Simulation summary

Compound	Space group	System	Functional	Remark	Result
diamond cubic Si	Fd-3m	nearest-neighbor O_i–F_i pair, net spin moment: 1 μB for charge 0, 0 μB for charge -1, metastable defect configuration for charge 0	r2SCAN + one-dimensional multiphonon theory with HSE06 coupling	one charge is never the lowest (negative U); from an extrapolated curve; near or past the s-wave limit, so it only shows fast capture; such values missed their lab check badly, and real capture can be far faster	direct multiphonon capture cross-section at 300 K (hole capture at charge -1) 2.1e-13 cm²
zinc-blende GaP	F-43m	W_Ga center, charge +1, spin 1, about Td symmetry, nucleus: Ga with 4 P at 2.35 to 2.40 Å, 3.89 Å from the atom with the most spin, mean of 12 alike	DFT-HSE06	the isotropic part lacks core polarization	principal ⁶⁹Ga hyperfine value (smallest in size) 53.0 MHz; principal ⁶⁹Ga hyperfine value (middle in size) 53.0 MHz; principal ⁶⁹Ga hyperfine value (largest in size) 64.2 MHz
wurtzite GaN	P63mc	Ca on Ga's site next to Fe on Ga's site, charge 0, spin 2, about Cs symmetry, nucleus: Ga with 4 N at 1.92 to 1.96 Å, 3.25 Å from the atom with the most spin, mean of 2 alike	PBEsol on HSE06 geometries	the isotropic part lacks core polarization	isotropic ⁶⁹Ga hyperfine coupling a 16.6 MHz; axial ⁶⁹Ga hyperfine coupling b (A∥ = a + 2b) 2.87 MHz
reaction SiN(CH3)2* → N(CH3)2* + Si* on Ru/Si-terminated CsCl-type RuSi(110) precovered with 14.4 Si per nm²	-	lateral cell area: 0.97 nm²	harmonic transition-state theory on rev-vdW-DF2	this method missed its lab check on clean surfaces' barriers; the surface itself rearranges	log10 of the forward rate constant in s⁻¹ (200 °C) 3.9; log10 of the forward rate constant in s⁻¹ (300 °C) 5.4; log10 of the forward rate constant in s⁻¹ (400 °C) 6.4
polar orthorhombic (Pca21) ZrO2 with N on 3.12% of the anion sites and Cl on 3.12% of the anion sites	-	stress-free, Zr32O60N2Cl2 cell, uniform polarization reversal through the tetragonal structure	DFT-PBEsol	the same calculation in r2SCAN+rVV10 missed its lab check; real films switch at far lower fields	intrinsic coercive field from the path's steepest slope (forward) 11.3 MV/cm; intrinsic coercive field from the path's steepest slope (backward) 9.4 MV/cm
amorphous phase of In-Ga-Zn-O with 4:1:1 cation stoichiometry	-	Zn atom (neighbours O at 1.92, 1.97, 2.02 and 2.03 Å; nearest metal In at 2.91 Å; 1.92 Å from the defect) at an O vacancy (charge +2; the missing O was bonded to 2 In and 1 Zn; nearest metals Zn at 1.9 Å, In at 1.9 Å, In at 2.3 Å, In at 3.1 Å and In at 3.2 Å)	HSE06 ΔSCF on r2SCAN geometries	not checked against measurements; a learned potential made the glass; without the cell's charged background, about 0.2 eV higher per unit of positive charge	core-level Zn 2p binding-energy shift (relative to its element's mean in the defect-free film) 0.09 eV
OH/H-terminated Ge(100)-(2×1) (one of each per dimer, all OH on the same side of the dimer row)	-	O atom (in O2; bonded to O, and to Ge of the surface; one of 2 alike) of reacted O3 (split into O (on Ge) and O2 (on Ge)), surface concentration Γ = 0.78 nm⁻²	r2SCAN ΔSCF on r2SCAN+rVV10 geometries	other products may be lower; less sure, as electrons probably drifted into a level that the hole pulls down	core-level O 1s binding energy (from the vacuum level of the adsorbate-free surface, calibrated to one measured line) 536.16 eV
formation of CH3* and OH* from CH3OH* on molybdenum (321) precovered with CH2CHCH2 at an areal density of 2.7 × 10¹⁴ cm⁻²	-	lateral cell area: 1.11 nm²	rev-vdW-DF2	a structure isn't fully relaxed	C-O distance in the transition state (breaking bond) 2.12 Å; magnitude of the transition state's imaginary frequency (rigid slab) 221 cm-1; net Bader charge on the adsorbate in the transition state -0.49 e; zero-point correction to the forward barrier -0.14 eV
product-side complex on the gas-phase silylation pathway from RhCl3 + Si2Cl6 to Rh(SiCl3)Cl2 + SiCl4	-	S = 0	r2SCAN-D4//ωB97X-D3(BJ)	not checked against measurements; a ground state's spin is unsure	enthalpy at 298 K relative to the separated reactants -239.7 kJ/mol
Ruddlesden-Popper-type Sr4Ti3O10 with 2 K and 2 Ta substituting for Sr and Ti, respectively, per 2 formula units	-	lowest-energy config. found, stress σ = 0, s.g. C2	r2SCAN+rVV10	not checked against measurements; the Ruddlesden-Popper cell can't hold tilts that may lower it	effective coordination number of Sr 10.3; largest displacement of Sr from its ideal site 0.11 Å; mean bond length of Ti 1.946 Å; shortest bond of Ti 1.784 Å; effective coordination number of Ti 5.7; largest displacement of Ti from its ideal site 0.22 Å
amorphous indium-zinc oxide (1:5 In:Zn)	-	Zn atom (bonded to 4 O; 3.67 Å from the defect) at interstitial H (charge -1; as H on metal; nearest metals Zn at 1.7 Å, Zn at 1.7 Å, Zn at 2.6 Å, In at 2.6 Å and In at 3.3 Å)	DFT-r2SCAN	such values missed their lab check; a learned potential made the glass; usually not the lowest form at this charge	quadrupole coupling C_Q of ⁶⁷Zn -22.7 MHz; field-gradient asymmetry η 0.60
reaction Mo(N(CH3)2)4(g) + 2 SiH4(g) → MoSi2(s) + 4 HN(CH3)2(g) + 2 H2(g)	-	-	ωB97M-V with measured sublimation enthalpies and rev-vdW-DF2's formation energy of the solid	this method missed its lab check	reaction enthalpy at 298 K -4.16 eV
C2H6 on amorphous Al2O3 (7.2 F per nm²)	-	not dissociated, surface concentration 0.90E14 cm-2	ωB97M-V//r2SCAN+rVV10	not checked against measurements; one small patch, and a learned potential made the glass; the surface is metastable, as it has a lower form	adsorption energy (negative if bound) -0.37 eV
the reaction (CH3)2NNH2* → N(CH3)2* + NH2* on Ru(0001) precovered with 1.3 cod per nm²	-	1.59 nm² cell, cod: 1,5-cyclooctadiene	harmonic transition-state theory on r2SCAN+rVV10//rev-vdW-DF2	the same calculation in rev-vdW-DF2 missed its lab check on clean surfaces' barriers; may be too fast, as any rise to the separated fragments isn't counted	log10 of the forward rate constant in s⁻¹ (200 °C) 9.9; log10 of the forward rate constant in s⁻¹ (300 °C) 10.5; log10 of the forward rate constant in s⁻¹ (400 °C) 10.9
initially bare hexagonal La2O3(0001), after replacing 7.5 O per nm² by 2 Cl each	-	1.20 nm² cell	r2SCAN+rVV10	a rebuilt layer, which a real surface needn't reach	mean Bader charge before the modification (surface La bonded to 2 Cl of the added atoms) 2.08 e; mean Bader charge after the modification (surface La bonded to 2 Cl of the added atoms) 2.07 e; mean length of the intact back bonds to O before the modification (surface La bonded to 2 Cl of the added atoms) 2.418 Å; mean length of the intact back bonds to O after the modification (surface La bonded to 2 Cl of the added atoms) 2.347 Å
Se_N substitutional at a three-Ga-backed N dangling-bond site near a SiO2/polar-face GaN interface	-	1.0 Å from the SiO2/N-face GaN(000-1) interface (interface 2), on the GaN side	DFT-HSE06	one site in one model; this method missed its lab check	isotropic Se-77 hyperfine coupling of the atom with the most spin (charge state +1) 595.8 MHz
zinc-blende AsGa	-	Au_Ga center, charge +1, spin 3/2, about C3v symmetry, nucleus: As with 4 Ga at 2.45 to 2.46 Å, 6.21 Å from the atom with the most spin, mean of 3 alike	DFT-HSE06	the ground state is unsure; the isotropic part lacks core polarization; in a test radical the isotropic part was over 25% off the all-electron value	isotropic ⁷⁵As hyperfine coupling a 11.1 MHz; axial ⁷⁵As hyperfine coupling b (A∥ = a + 2b) 4.59 MHz
Ta2O5 (amorphous, 4.7 surface OH per nm²)	-	N atom (bonded to 2 H and C, and to Ta of the surface) of intact adsorbed aniline, surface concentration Γ = 0.79 nm⁻²	HSE06 ΔSCF on r2SCAN+rVV10 geometries	not checked against measurements; one small patch, and a learned potential made the glass; the surface is metastable, as it has a lower form	core-level N 1s binding-energy shift (relative to N bonded to 2 H and C in gaseous aniline) -0.35 eV
α-cristobalite SiO2(101) slab with 4.9 single Si–OH groups per square nanometer of surface	-	reaction O-GaMe2* + N2O → O-GaMe(OMe)* + N2 (oxidant's insertion; following O-H* + GaMe3 → O-GaMe2* + CH4; the grafted Ga is bonded to one O and one OH of the surface), lateral cell size 1.63 nm²	transition-state theory on r2SCAN+rVV10	not checked against measurements	log10 of the rate of crossing the barrier in s⁻¹ (from the gas at 1 Torr, per free site, 100 °C) -20.4; log10 of the rate of crossing the barrier in s⁻¹ (from the gas at 1 Torr, per free site, 200 °C) -15.4; log10 of the rate of crossing the barrier in s⁻¹ (from the gas at 1 Torr, per free site, 300 °C) -12.2; log10 of the rate of crossing the barrier in s⁻¹ (from the gas at 1 Torr, per free site, 400 °C) -9.9; log10 of the rate constant of crossing the barrier in s⁻¹ (from the adsorbed state, 100 °C) -14.0; log10 of the rate constant of crossing the barrier in s⁻¹ (from the adsorbed state, 200 °C) -8.4
pre-fluorinated wurtzite ZnO(10-10) (rearranged, F-bearing) that has lost 0.7 O/nm² and gained 2 F in place of each lost atom	-	removal of one surface atom as ZnF2(g), A = 1.34 nm² per surface cell	RPBE//r2SCAN+rVV10	not checked against measurements; an upper bound	removal energy (at the easiest site found, with any ligands taken from the surface) 2.07 eV
AlGaSb2	P-4m2	C_Ga center, alloy with ordered site occupancies	DFT-HSE06	this method missed its lab check on levels	zero phonon line (hole capture at charge 0) 0.64 eV; relaxation energy (hole capture at charge 0) 0.11 eV; mean phonon energy (hole capture at charge 0) 27 meV; lower bound on the Huang Rhys factor (hole capture at charge 0) 4.1; classical barrier to nonradiative capture (hole capture at charge 0) 0.64 eV; emission peak if radiative (hole capture at charge 0) 0.53 eV
wurtzite ZnS alloyed with Ca at 25% of the cation sites	-	0 GPa, Zn36Ca12S48 quasirandom supercell, single configuration	DFT-HSE06	not checked against measurements	longitudinal sound speed along c at open circuit 4.89 km/s
perovskite BaZrO3 with 1 Ca for Zr and 1 O vacancy in 8 formula units	-	lowest arrangement found, stress-free, space group Pm, pseudocubic axes a ≤ b ≤ c	DFT (LDA)	the same calculation in r2SCAN+rVV10 missed its lab check; the cell is polar, so this may be a frozen ferroelectric's response	soft-mode frequency along a 101 cm-1; soft-mode frequency along b 115 cm-1; soft-mode frequency along c 138 cm-1; soft-mode share of the ionic permittivity along a 0.18; soft-mode share of the ionic permittivity along b 0.15; soft-mode share of the ionic permittivity along c 0.21
Ti atom inserted into amorphous In2O3	-	q = +4, mean over supercells	DD-PBE0 on r2SCAN geometries	not checked against measurements; a learned potential made the glass; may be too low, as a lower state was found; a lower path may be missing	barrier to migrate 10 Å from its lowest site 2.90 eV
BH_ads → B_ads + H_ads on the (111) surface of platinum	-	-	r2SCAN+rVV10//rev-vdW-DF2	the same calculation in rev-vdW-DF2 missed its lab check	activation barrier from the adsorbed reactant 0.39 eV
glassy Ga2O3	-	O atom (bonded to 3 Ga; 2.81 Å from the defect) at an O vacancy holding one H (charge +1; as H on metal; the missing O was bonded to 3 Ga; nearest metals Ga at 1.9 Å, Ga at 1.9 Å, Ga at 2.2 Å, Ga at 3.2 Å and Ga at 3.4 Å)	DFT-r2SCAN	such values missed their lab check; a learned potential made the glass	quadrupole coupling C_Q of ¹⁷O 5.11 MHz; field-gradient asymmetry η 0.35
AlSb	F-43m	Cd on Al's site at the Sb core of the 90° Shockley partial, Burgers vector 1/6⟨112⟩, line along ⟨110⟩, glide plane (111), core structure: glide set, with the double-period reconstruction, one defect per 17.5 Å of line	DFT-r2SCAN	this method missed its lab check in Si; includes the potential of a charged line, which depends on the cell	binding energy to the dislocation (positive if they attract, charge -1) 0.63 eV
an O vacancy near the interface of SiO2 on Si0.75Ge0.25(110) strained to Si	-	0.1 Å into the Si0.75Ge0.25 from interface 1, total charge 0, reaction: Si-Si + H2 → Si-H + H-Si	HISS	one path at one site in one model; not checked against measurements	energy of the initial state relative to the neutral site alone and H2 in the gas 0.09 eV; energy of the transition state relative to the neutral site alone and H2 in the gas 2.42 eV; energy of the final state relative to the neutral site alone and H2 in the gas -0.27 eV
interstitial H near the interface of Si2N2O on Si(001)	-	2.7 Å into the Si from interface 1, bonded to 1 N at charge +1, bonded to 1 Si at charge -1, Fermi level at the VBM of Si, against H2 molecules	DFT-HSE06	one site in one model; not checked against measurements	formation energy (charge 0) 1.46 eV; formation energy (charge -1) 2.12 eV
reaction Rh(CH2CHCH2)(CO)2(g) + 21/4 O2(g) → Rh(s) + 5 CO2(g) + 5/2 H2O(g)	-	-	r2SCAN+rVV10//rev-vdW-DF2	this method missed its lab check, putting depositions too far uphill	electronic reaction energy -23.07 eV; reaction free energy with each gas at 1 bar (200 °C) -23.30 eV; reaction free energy with each gas at 1 bar (300 °C) -23.39 eV; reaction free energy with each gas at 1 bar (400 °C) -23.47 eV
amorphous indium-gallium oxide (1:5 In:Ga)	-	Ga atom (bonded to 4 O; to 5 O without the defect; 2.64 Å from the defect) at an O vacancy with two H 4.0 and 5.8 Å away (charge +2; as one H on metal and a hydroxyl; the missing O was bonded to 3 Ga; the metals nearest to the vacant site are Ga at 2.1 Å, Ga at 2.2 Å, Ga at 2.6 Å, Ga at 2.8 Å and Ga at 3.0 Å)	LAK on r2SCAN geometries	such values missed their lab check; a learned potential made the glass; includes a lasting rearrangement of the glass	quadrupole coupling C_Q of ⁷¹Ga 23.3 MHz
an extra Ni atom in amorphous GeS2	-	charge 0, mean over cells	DFT-r2SCAN	a learned potential made the glass; the guest binds to a flaw of the glass in some cells	Bader charge of Ni (at the start of migration) 0.59 e; net spin moment (at the start of migration) 1 μB; distance from Ni to its nearest atom (at the start of migration) 2.23 Å; strain energy of the glass (at the start of migration) 1.27 eV